DFT results

When a S-on-O substitution neighboring a C-on-Si substitution (SO–CSi) in quartz (silicon dioxide) (P3_221) (charge 0, atom: S with 1 C at 1.86 Å and 1 Si at 2.09 Å, part of the defect) is calculated with r2SCAN ΔSCF (remark: such values missed their lab check, which had only other elements), the S 2p BE shift referenced to the sulfur-on-oxygen defect with charge 0 is 0.16 eV, the initial-state component of the S 2p XPS chemical shift, referenced to sulfur substituting for oxygen in the 0 charge state is 0.34 eV and the S 2p XPS shift due to final-state effects (referenced to sulfur substituting for oxygen in the 0 charge state) is -0.18 eV.
When an O atom (neighbours Zn at 1.92 Å (which has 4 O), Zn at 1.99 Å (4 O), Zn at 2.13 Å (5 O), In at 2.18 Å (6 O)) in non-crystalline In–Ga–Zn oxide with [In]:[Ga]:[Zn] = 5:1:6 (defect-free, quenched sample 2, 1 eV broadening, energy scale calibrated to ZnO's measured peak) is calculated with r2SCAN with half a core hole (remark: not checked against measurements; a learned potential made the glass), the X-ray absorption cross-section σ at O K-edge peak 1 of 3 is 1.35 Mb, the O K-edge XAS intensity at the top of peak 2 of 3 (as a cross section) is 0.88 Mb and the O K-edge XANES peak cross-section (peak 3 of 3) is 0.73 Mb.
When the reaction Al(N(CH3)2)2(CH3)* → Al(N(CH3)2)2* + CH3* on Al-terminated γ-TiAl(110) is calculated with optB88-vdW//rev-vdW-DF2 (remark: the same calculation in rev-vdW-DF2 missed its lab check; the saddle has no imaginary mode on a rigid slab), the intrinsic activation energy of the surface step, from the adsorbed reactant is 0.80 eV and the transition-state energy referenced to the vapour-phase reactant is -1.89 eV.
We ran r2SCAN meta-GGA on interstitial H in amorphous In-Zn oxide (In:Zn = 5:1) (remark: a learned potential made the glass; not checked against measurements) and found that its site-to-site standard deviation of the minimum single-hop proton migration barrier to another O, q = +1 is 0.28 eV.
We ran HSE06 hybrid DFT on an interstitial O2 molecule in amorphous In-Ga-Zn oxide (In:Ga:Zn = 1:1:2) (Fermi level at the conduction band minimum, against O2 gas) (remark: a learned potential made the glass; not checked against measurements, and a related check on crystals missed; without dispersion) and found that its standard deviation of the defect formation energy over void-adjacent sites (q = 0) is 0.46 eV, its standard deviation of the defect formation energy over void-adjacent sites (q = -1) is 0.54 eV and its standard deviation of the defect formation energy over void-adjacent sites (q = -2) is 0.67 eV.
When La-doped tetragonal ZrO2 (P42/nmc, 12.5% cation substitution, 3.12% of O sites vacant for charge compensation) with dopants sequentially filling adjacent cation planes perpendicular to the b axis of the polar phase (stress-free, Zr28La4O62 cell) is calculated with HSE06 on r2SCAN+rVV10 geometries (remark: not checked against measurements; the tetragonal cell is distorted, and is tetragonal only on average), the energy of the highest filled state with respect to the polar Pca2_1 phase's, with the anions as the alignment reference is -0.11 eV and the CBM relative to the polar Pca21 phase's CBM, anion-aligned is 0.20 eV.
When the As interstitial (As(i)) in gamma-indium(II) selenide (with the pure elements as reservoirs) is calculated with HSE06 hybrid DFT (remark: a lower state may be missing; not checked against measurements), the defect formation energy with EF halfway between the VBM and CBM is 2.14 eV, the favoured charge state with the Fermi energy at the middle of the band gap is 0.00 e, the energy of formation for net charge +1 with the electron chemical potential at the VBM is 1.69 eV, the energy of formation for net charge 0 with the electron chemical potential at the VBM is 2.14 eV and the energy of formation for net charge -1 with the electron chemical potential at the VBM is 2.98 eV.
We ran HSE06 band edges on the r2SCAN+rVV10 line-up on a shorted capacitor of polar (Pca21) HfO2 (001) between Mo-ended MoN(0001) electrodes (8 cation planes thick, NiAs-type MoN strained to fit the film, abrupt single-domain model, polarization counted from cubic fluorite) (remark: this method missed its lab check; the electrode is strained by up to 5.7%) and found that its EC − EF at the interface that the polarisation points away from is 2.16 eV, its n-type SBH (polarization into the interface) is 2.59 eV, its depth of the valence-band maximum below the electrode Fermi level (P away from the interface) is 4.01 eV and its p-type Schottky barrier with polarisation pointing towards the interface is 3.58 eV.
We ran scalar-relativistic CCSD(T) on a single gas-phase pair of neutral Mg and Se atoms (lowest electronic state found, head-on collision, by centre-of-mass energy) (remark: not checked against measurements) and found that its minimum interatomic separation R_min in a collision at 1000 eV is 0.4678 Å and its minimum interatomic separation R_min in a collision at 3000 eV is 0.3088 Å.
When the reaction O-H* + Hf(MeCp)2Me(OMe) → O-Hf(MeCp)2Me* + MeOH (Hf(MeCp)2Me(OMe) = methoxo(methyl)bis(methylcyclopentadienyl)hafnium) on a-HfO2 slab with 6.7 surface OH per nm² (1.19 nm² cell, gas at 10 Pa) is calculated with transition-state theory on r2SCAN+rVV10 (remark: not checked against measurements; one patch of a glass that a learned potential made), the Ea for desorption of the gaseous product (Arrhenius, 250 °C) is 0.55 eV, the log10(ν_des / s⁻¹) of the gaseous product at 250 °C is 15.7 and the log10 of the first-order rate constant for desorption of the gaseous product in s⁻¹ at 250 °C is 10.4.
When the reaction O-H* + MoO2Cl2 → O-MoO2Cl* + HCl at a full inhibitor layer of (dimethylamino)trimethylsilane (bound by SiMe3(NMe2) + H* → SiC3H9* + C2H7N; 3.9 per nm²), less one molecule per cell, on a-Ta2O5 slab with 4.7 surface OH per nm² (1.27 nm² cell) is calculated with r2SCAN+rVV10 (remark: one patch of a glass that a learned potential made; the slab has a lower form), the qB(reacting O, TS) from Bader charge analysis is -1.19 e, the qB(reacting H, TS) from Bader charge analysis is 0.49 e, the qB(reacting Mo, TS) from Bader charge analysis is 2.56 e and the qB(reacting Cl, TS) from Bader charge analysis is -0.55 e.
When a Zn atom (bonded to 4 O; 2.27 Å from the defect) at an O vacancy (charge +2; the missing O was bonded to 4 Zn; nearest metals Zn at 2.1 Å, Zn at 2.3 Å, Zn at 2.3 Å, Zn at 2.4 Å and Zn at 2.9 Å) in amorphous Ga-Zn oxide (Ga:Zn = 1:5) is calculated with r2SCAN meta-GGA (remark: not checked against measurements; a learned potential made the glass; without the cell's charged background, about 0.2 eV higher per unit of positive charge; with the core hole its sign may differ), the initial-state contribution to the Zn 1s binding energy shift from the average over Zn atoms in the defect-free film is 0.81 eV and the ΔEB(Zn 1s, initial state) with respect to the same site in the defect-free cell is 0.56 eV.
We ran HSE06 on r2SCAN geometries on an extra molybdenum atom in porous organosilicate glass (SiCOH) with a 2:3 methyl-to-Si ratio (charge +2, Fermi level at mid-gap, mean over cells' lowest sites) (remark: not checked against measurements; the glass is a bond-switching model) and found that its E_sol vs. isolated Mo atom is -0.15 eV.
We ran r2SCAN meta-GGA on an In atom (bonded to 5 O; 3.66 Å from the defect) at an O vacancy holding one H (charge -1; as H on metal; the missing O was bonded to 2 In and 1 Ga; nearest metals Ga at 1.7 Å, In at 2.6 Å, Ga at 3.2 Å, Zn at 3.3 Å and In at 3.5 Å) in reduced-density amorphous InGaZnO4 (ρ = 4.75 g cm⁻³) (remark: not checked against measurements; a learned potential made the glass; it may ionize in a larger cell; metals trap two of the electrons, and in HSE06 such forms are almost never as stable as charge +1; without the cell's charged background, about 0.2 eV higher per unit of positive charge; with the core hole its sign may differ) and found that its initial-state contribution to the In 1s binding energy shift from the average over In atoms in the defect-free film is -0.18 eV and its ΔEB(In 1s, initial state) with respect to the same site in the defect-free cell is -0.03 eV.
We ran DFT-LDA on ZrO2 with the monoclinic P21/c structure and 6.25% cationic substitution by Ti (stress-free, one quasi-random Zr30Ti2O64 cell) and found that its one third of the trace of the static dielectric tensor at fixed strain is 20.6, its minimum principal value of the static relative permittivity tensor at fixed strain is 16.4, its middle principal static relative permittivity at fixed strain is 21.5 and its largest eigenvalue of the static dielectric tensor at fixed strain is 23.8.
When an adlayer of CO on Si-terminated NbSi2(10-12) (1.53 nm² cell) is calculated with optB88-vdW//rev-vdW-DF2 (remark: not checked against measurements; the surface itself rearranges; at best metastable in rev-vdW-DF2; a forced packing, past saturation), the average E_ads at 13.7 adsorbates/nm², negative for exothermic adsorption is -0.56 eV.